Simulation summary

| Compound | Case | Method | Remark | BE(Hf 4f7/2) relative to E_vac of the surface prior to adsorption (single-line experimental calibration) [eV] |
|---|---|---|---|---|
| fluorinated (001)-oriented m-HfO₂ slab with 7.6 bridge-bonded F atoms per nm² | surface Hf atom (bonded to 4 O and 2 F, and to F of the adsorbate; 1.1 Å below the adsorbate-free surface's top heavy atom; one of 2 alike) beside reacted hexafluorobutadiene (split into C4F5 (on Hf and O) and F (on Hf)), surface coverage 0.95 nm⁻² | r2SCAN ΔSCF on r2SCAN+rVV10 geometries | its lab check passed, but had no case like this; one of several forms of this termination; the surface is metastable, as it has a lower form; its calibration, in a metal, may not carry over; other products may be lower; less sure for a transition metal in a compound | 22.71 |